First-principles data

compound; system; theory; remark; ΔG‡ at 25 °C (maximum rise in G from the reactants or any prior minimum) [kJ mol⁻¹]; log10 of the pseudo-first-order Eyring rate constant per bond in s⁻¹ at 25 °C in pure water
neutral Y–O bond hydrolysis in Y(OH)F(H2O)–OY(OH)2(H2O) (Y2O3 cluster model) in water; microsolvated by 3 additional waters, hydrolysis in pure water; ωB97M-V/C-PCM//B3LYP-D4; "this method missed its lab check; the metal has fewer neighbors than in many solids, so may react far more easily than its film; the metal may hold too few waters; ωB97M-V's barriers on metals are below measured ones; forms with a further bridge, which can be much lower, were left out"; 49.0; 4.2